Simulation summary

Calculations on Li$_{8}$Mn$_{3}$Ge$_{4}$O$_{15}$ in Cm with r2SCAN+U yield an energy lowering from the trial's own spin structure to the most stable one found, whether collinear or non-collinear of 17.6 meV per magnetic atom, an energy lowering due to spin noncollinearity with the structure frozen of 15.4 meV per magnetic atom, an angle between moments on the nearest non-collinearly aligned neighbours of 122 deg, a stabilisation energy of non-collinear magnetic order with respect to the lowest-energy collinear order of 17.6 meV per magnetic atom, an energy gain of noncoplanar order over the lowest coplanar or collinear state of 0.0 meV per magnetic atom and an energy of the FM state above the lowest magnetic order (collinear or noncollinear) of 178 meV per magnetic atom.